[DFT (r2SCAN)] ZrVGe2 in P4/mmm: density of states within about 0.2 eV of the Fermi level = 0.434 states/eV per atom, mean Fermi velocity = 3.087 10⁵ m/s, spin polarisation near the Fermi level = 48.49 %, largest spin moment on one atom = 1.404 μB